NpAsTe (P4/nmm): calculated and measured properties

Lattice constant c. Measurements give 8.982 Å (ZrSiS type). Calculations give 8.694 Å with PBEsol.

Lattice constant a. In the lab it is 4.23 Å (ZrSiS type). Calculations give 4.055 Å with PBEsol.